DFT results

Within DD-RSH-CAM, the Se_Si defect in diamond cubic Si (remark: unreliable, as a larger cell changes the relaxation energy greatly) is found to have a Franck–Condon shift for electron capture at charge +2 of 0.07 eV.

C_i–Sc_Si in 4H-SiC (cubic-like Si lattice site (k), N↑ − N↓ = 1 at charge 0 and 0 at charge -1 (moments in μB), local-minimum but not lowest-energy structure at charge -1) was studied in DD-r2SCAN (remark: such values missed their lab check), where its E(q = 0, Req of q = -1) − E(q = 0, Req of q = 0) equals 0.58 eV, its Huang–Rhys factor in charge state 0, starting from the geometry of charge state -1 equals 9.3, its ħΩ (charge 0, 0/-1 configuration coordinate) equals 58 meV, its E(q = -1, Req of q = 0) − E(q = -1, Req of q = -1) equals 0.58 eV, its Huang–Rhys factor in charge state -1, starting from the geometry of charge state 0 equals 8.8 and its ħΩ (charge -1, 0/-1 configuration coordinate) equals 61 meV.

Within HISS, V_N–Ti_Si in β-Si3N4 (3-fold Si-coordinated N site, mean distance 1.73 Å, total magnetic moment 0 μB for q = +3 and 1 μB for q = +2, metastable configuration for q = +3) (remark: one charge is never the lowest (negative U); such values missed their lab check) is found to have an E(q = +3, Req of q = +2) − E(q = +3, Req of q = +3) of 1.48 eV, a Huang–Rhys factor in charge state +3, starting from the geometry of charge state +2 of 41, a ħΩ (charge +3, +3/+2 configuration coordinate) of 32 meV, an E(q = +2, Req of q = +3) − E(q = +2, Req of q = +2) of 0.86 eV, a Huang–Rhys factor in charge state +2, starting from the geometry of charge state +3 of 19 and a ħΩ (charge +2, +3/+2 configuration coordinate) of 37 meV.